ZnGe₂O₅ (space group C2/c) by DFT-r2SCAN => lowest zone-center optical phonon frequency (negative if imaginary) 55.25 cm-1, ⟨ε_∞⟩ 3.589, long-wavelength refractive index n_∞ averaged over polarisation directions 1.894
Al₄InNPAs₃ (space group Cm) by GFN1-xTB (tight binding) => lowest zone-center optical phonon frequency (negative if imaginary) 44.08 cm-1
Ag₃TiF₇ (space group R3m), -2% [112̄0] uniaxial strain by DFT-PBEsol => lowest zone-center optical phonon frequency (negative if imaginary) 43.58 cm-1, ⟨ε_∞⟩ 3.976, long-wavelength refractive index n_∞ averaged over polarisation directions 1.994
CsLiPdH₂ (space group I4mm) by DFT-r2SCAN => lowest zone-center optical phonon frequency (negative if imaginary) -123.7 cm-1
GaSiIO₆ (space group P312) by DFT-PBEsol => lowest zone-center optical phonon frequency (negative if imaginary) -32.02 cm-1, ⟨ε_∞⟩ 6.864, long-wavelength refractive index n_∞ averaged over polarisation directions 2.620, Δn (n_e − n_o) -0.221
Ca₂CdIBr₅ (space group Cm) by PET-OMAD-S+D3(BJ) (machine-learned potential) => lowest zone-center optical phonon frequency (negative if imaginary) 30.36 cm-1
CoSb2-type IrN₂ by DFT (LDA) => lowest zone-center optical phonon frequency (negative if imaginary) 182.8 cm-1
CsRbPdH₂ (space group R3m) by PET-OMat-S (machine-learned potential) => lowest zone-center optical phonon frequency (negative if imaginary) 51.76 cm-1
RbSrIrH₆ (space group F4̄3m) by DFT-r2SCAN => lowest zone-center optical phonon frequency (negative if imaginary) 94.73 cm-1, ⟨ε_∞⟩ 3.299, long-wavelength refractive index n_∞ averaged over polarisation directions 1.816, Δn (n_e − n_o) 0.000
Mg2TiO4 (space group P-3m1), +3% shear strain between [1-100] and [0001] by DFT-r2SCAN => lowest zone-center optical phonon frequency (negative if imaginary) 94.69 cm-1, ⟨ε_∞⟩ 3.285, long-wavelength refractive index n_∞ averaged over polarisation directions 1.812 [lab value: unstrained Mg2TiO4 (cubic, Fd-3m): refractive index = 1.959 (at 589 nm)]
Ta₂AgAl (space group I4/mmm) by EAM (force field) (remark: doubtful: it relaxed to a cell whose proportions differ from the given one's by over 8%) => lowest zone-center optical phonon frequency (negative if imaginary) 69.16 cm-1
BeZnS₂ (space group P4̄m2) by PET-OMat-S (machine-learned potential) => lowest zone-center optical phonon frequency (negative if imaginary) 145.5 cm-1, directionally averaged lattice thermal conductivity κ_L at 300 K 24.95 W/mK, phonon thermal conductivity perpendicular to the c-axis at 300 K 28.21 W/mK, lattice thermal conductivity in the c direction at 300 K 18.44 W/mK, mean phonon thermal conductivity κ_ph at 300 K, excluding phonon-isotope scattering 27.35 W/mK
InGa6P4Sb3 (space group Cm), on the lattice of InGa6As4Sb3 by MACE-MPA-0 (machine-learned potential) => lowest zone-center optical phonon frequency (negative if imaginary) 46.70 cm-1
TaAu₅ (space group C2/m), (001) in-plane biaxial strain of +1.5% by DFT-PBEsol => lowest zone-center optical phonon frequency (negative if imaginary) 47.96 cm-1
NbAg4 (space group I4/m) by DFT-HSE06 => lowest zone-center optical phonon frequency (negative if imaginary) 112.1 cm-1
SiSn (space group P63mc), -2% biaxial strain in the (0001) plane by PET-OMAD-S (machine-learned potential) => lowest zone-center optical phonon frequency (negative if imaginary) 24.53 cm-1
Ca₂Ti₂SnSiO₁₀ (space group C2) by DFT-r2SCAN => lowest zone-center optical phonon frequency (negative if imaginary) -132.9 cm-1
SnGeSeTe (space group R3m), at 1 GPa by DFT-PBEsol => lowest zone-center optical phonon frequency (negative if imaginary) 67.14 cm-1, directionally averaged lattice thermal conductivity κ_L at 300 K 2.419 W/mK, phonon thermal conductivity perpendicular to the c-axis at 300 K 2.498 W/mK, lattice thermal conductivity in the c direction at 300 K 2.261 W/mK, mean phonon thermal conductivity κ_ph at 300 K, excluding phonon-isotope scattering 2.453 W/mK
WTiMoS₆ (space group P3m1) by r2SCAN+D3(BJ) => lowest zone-center optical phonon frequency (negative if imaginary) 23.98 cm-1
Rh2AuZn3 (space group Cmmm) by SevenNet-l3i5 (machine-learned potential) => lowest zone-center optical phonon frequency (negative if imaginary) 73.88 cm-1
Mg₃BN₃ (space group P6₃/m), 9 GPa by DFT-PBEsol => lowest zone-center optical phonon frequency (negative if imaginary) 248.2 cm-1, directionally averaged lattice thermal conductivity κ_L at 300 K 23.23 W/mK, phonon thermal conductivity perpendicular to the c-axis at 300 K 22.48 W/mK, lattice thermal conductivity in the c direction at 300 K 24.73 W/mK, mean phonon thermal conductivity κ_ph at 300 K, excluding phonon-isotope scattering 24.18 W/mK
CuNb₂S₅O (space group P1), +3% [010] uniaxial strain by DFT-r2SCAN => lowest zone-center optical phonon frequency (negative if imaginary) 84.61 cm-1
In2Ga5As7 (space group R3m) by DFT-PBEsol => lowest zone-center optical phonon frequency (negative if imaginary) 29.51 cm-1, directionally averaged lattice thermal conductivity κ_L at 300 K 15.10 W/mK, phonon thermal conductivity perpendicular to the c-axis at 300 K 17.00 W/mK, lattice thermal conductivity in the c direction at 300 K 11.31 W/mK, mean phonon thermal conductivity κ_ph at 300 K, excluding phonon-isotope scattering 15.23 W/mK
AgCuTl₂S₄ (space group I4̄2m), (001) in-plane biaxial strain of +2.4% by DFT-r2SCAN => lowest zone-center optical phonon frequency (negative if imaginary) 42.89 cm-1
RhScBr6 (space group C2), on the lattice of RhAlBr6 by rVV10 => lowest zone-center optical phonon frequency (negative if imaginary) 64.84 cm-1
NaLiCdO₂ (space group P3m1) by DFT-PBEsol => lowest zone-center optical phonon frequency (negative if imaginary) 118.0 cm-1
LaFeIrSi₂ (space group I4̄m2) by DFT-r2SCAN => lowest zone-center optical phonon frequency (negative if imaginary) 126.1 cm-1
Bi2S3 (space group R-3c), -0.8% uniaxial strain along [0001] by SevenNet-0 (machine-learned potential) => lowest zone-center optical phonon frequency (negative if imaginary) 19.54 cm-1
RaMgPH (space group P3m1), (0001) in-plane biaxial strain of +0.5% by DFT-HSE06 => lowest zone-center optical phonon frequency (negative if imaginary) 119.1 cm-1
CuInSe₂ (space group P3m1) by DFT (LDA) => lowest zone-center optical phonon frequency (negative if imaginary) 32.99 cm-1
BaSrAuZn (space group R3m) by SevenNet-l3i5 (machine-learned potential) => lowest zone-center optical phonon frequency (negative if imaginary) 42.29 cm-1
CoSnSi (space group F-43m) by N12 => lowest zone-center optical phonon frequency (negative if imaginary) 234.6 cm-1